Calculated properties

[r2SCAN] Ni2AuSn4 in R-3m, neutral Sn-on-Ni antisite, 28-atom cell: mean outward shift of the defect site's first shell of neighbours = 0.210 Å, largest shift of a host atom = 0.253 Å
[optB88-vdW] tantalum tungsten sulfide (TaWS4) in Pmmn: density of states within about 0.4 eV of the Fermi level = 0.459 states/eV per atom
[HSEsol+SOC] cesium rubidium osmium oxide (CsRbOsO4) in I-4, (100)-oriented surface, t_film = 16.6 Å: electron affinity = 2.85 eV
[TM] Ta4BiS7 in Cm, middle pair: density of states within about 0.4 eV of the Fermi level = 0.492 states/eV per atom
[HSE06] lanthanum palladium platinum germanide (La3PdPtGe2) in C2/c: formation energy = -1.04 eV per atom
[BEEF-vdW] Sc5NCl8 in C2/m, neutral V_Sc (12-fold site), 28-atom host supercell (remark: doubtful: the moment doesn't fit the electron count, so bands are partly filled on this k-mesh): computed widest gap near the Fermi level = 2.422 eV, computed gap between filled and empty levels = 0.000 eV
[PBEsol] Ba-Sr-Ca compound Ba2Sr6Ca in C2/m: volume = 52.2 Å³ per atom
[r2SCAN] Ir-Zn-Ga compound Ir2ZnGa in P4/mmm, (110)-oriented surface, t_film = 8.5 Å: density of states within about 0.2 eV of the Fermi level = 0.491 states/eV per atom
[HISS] La-Zn-Ga compound La4Zn3Ga in R-3m, (11-20)-oriented surface, t_film = 10.4 Å: work function = 2.90 eV
[SG4] Sn3Ge2Se10 in P-1, neutral Ge-on-Sn antisite (site 2 of 2), 30-atom cell: computed gap between filled and empty levels = 0.130 eV
[PBEsol+D3(BJ)] cesium rubidium strontium chloride (CsRbSr2Cl6) in Cmmm: shear modulus (Hill average) = 9.94 GPa, Young's modulus (Hill average) = 26.58 GPa, highest zone-centre vibration of the computed cell = 249.7 cm⁻¹, Poisson's ratio (Hill average) = 0.337, longitudinal speed of sound in a polycrystal = 3.589 km/s, transverse speed of sound in a polycrystal = 1.780 km/s
[r2SCAN] lanthanum aluminum germanide (La8Al2Ge) in C2/m: formation energy = -0.34 eV per atom
[PBEsol] Ag-Al compound AgAl in Fd-3m, (001)-oriented surface, t_film = 4.0 Å (remark: doubtful: the k-mesh, or the interpolation on it, may be too coarse): density of states within about 0.2 eV of the Fermi level = 0.436 states/eV per atom
[r2SCAN+D3(BJ)] yttrium scandium nitride (YSc2N3) in Cmcm, (100)-oriented surface, t_film = 17.1 Å: ionization energy = 3.47 eV
[HSE06] LaRhAsF in P4/nmm, (101)-oriented surface, t_film = 7.3 Å: electron affinity = 2.74 eV
[r2SCAN] Pd-Au-In compound Pd3Au12In in P4/mmm, neutral V_Pd (site 2 of 2), 32-atom simulation cell, with respect to the elemental phases: formation energy = 0.75 eV